Computed values

Si₅C₃ (#215)
functional: BLYP
lowest q = 0 optical phonon frequency ν_opt (minus sign if imaginary): 264.1 cm⁻¹

ordered Hf₀.₅Ti₀.₅B₂ (#191), uniaxially strained by +2.4% along [0001]
functional: MACE-MPA-0 (machine-learned potential)
lowest q = 0 optical phonon frequency ν_opt (minus sign if imaginary): 188.1 cm⁻¹

Ni5Zn4Si (P4/mmm)
functional: PET-OMat-S (machine-learned potential)
lowest q = 0 optical phonon frequency ν_opt (minus sign if imaginary): 67.85 cm⁻¹

TaVO₄ (#115)
functional: CHGNet 0.3.0 (machine-learned potential)
lowest q = 0 optical phonon frequency ν_opt (minus sign if imaginary): -121.9 cm⁻¹

AgCs₃O (#194), biaxially strained by -2% in the (101̄0) plane
functional: GGA-PBEsol
lowest q = 0 optical phonon frequency ν_opt (minus sign if imaginary): 20.87 cm⁻¹
mean electronic dielectric constant ε∞: 5.630
direction-averaged n(0): 2.373

InAlPSb (R3m), +2% uniaxial strain along [11-20]
functional: MACE-MPA-0+D3(BJ) (machine-learned potential)
lowest q = 0 optical phonon frequency ν_opt (minus sign if imaginary): 48.71 cm⁻¹

ordered Zr₀.₅Ti₀.₅O₂ (#119), uniaxially strained by +0.5% along [110]
functional: rigid-ion Morse (force field)
lowest q = 0 optical phonon frequency ν_opt (minus sign if imaginary): 207.5 cm⁻¹

Fe3Ag2Co3Ga2 (P4mm)
functional: MACE-MPA-0 (machine-learned potential)
lowest q = 0 optical phonon frequency ν_opt (minus sign if imaginary): 45.34 cm⁻¹

GaBP₂ (#156), biaxially strained by -0.8% in the (0001) plane
functional: GGA-PBEsol
lowest q = 0 optical phonon frequency ν_opt (minus sign if imaginary): 114.7 cm⁻¹

L10 CuNi, biaxially strained by -0.8% in the (001) plane
functional: LDA
lowest q = 0 optical phonon frequency ν_opt (minus sign if imaginary): 195.9 cm⁻¹

CdK₂SiSe₄ (#82), uniaxially strained by +1% along [110]
functional: GGA-PBE
lowest q = 0 optical phonon frequency ν_opt (minus sign if imaginary): 35.10 cm⁻¹

AlIn₇N₃Sb₅ (#156)
functional: PET-OMat-S (machine-learned potential)
lowest q = 0 optical phonon frequency ν_opt (minus sign if imaginary): -208.3 cm⁻¹

Hg2SSe (Cm)
functional: Stillinger-Weber (force field)
lowest q = 0 optical phonon frequency ν_opt (minus sign if imaginary): 41.33 cm⁻¹

Ga₂InAsSb₂ (#119)
functional: PET-MAD-S 1.6 (machine-learned potential)
lowest q = 0 optical phonon frequency ν_opt (minus sign if imaginary): 46.73 cm⁻¹

InLiCs₂Cl₆ (#225)
functional: r²SCAN
lowest q = 0 optical phonon frequency ν_opt (minus sign if imaginary): 55.08 cm⁻¹

hexagonal diamond (carbon), biaxially strained by +1% in the (0001) plane
functional: MACE-MPA-0 (machine-learned potential)
lowest q = 0 optical phonon frequency ν_opt (minus sign if imaginary): 564.2 cm⁻¹